clean Si(111)-2×2 with adatoms, band of the symmetric Si-H stretch of SiH3 bonded to Si (one mode per cell) at the reacting site after the step Si2H6(g) → Si2H5* + H* (at an adatom and the nearest rest atom (bare Si and bare Si)), 1.5 nm² cell
functional: PBEsol
remark: the product may have lower forms
harmonic wavenumber: 2136 cm-1

SiO₂(101) (α-cristobalite, 4.9 single silanols/nm²), band of the Si-O stretch of OH bonded to Si (mixed with the motion of the slab's own bonds; the 2nd highest in wavenumber of 3 such; one mode per cell) at the reacting site after the step O-H* + Si(nPr)(OMe)3 → O-Si(nPr)(OMe)2* + MeOH, 1.6 nm² surface cell
functional: r2SCAN+rVV10
remark: such values missed their lab check in r2SCAN+rVV10; the product may have lower forms
harmonic wavenumber: 957 cm-1
harmonic wavenumber with D in place of H: 957 cm-1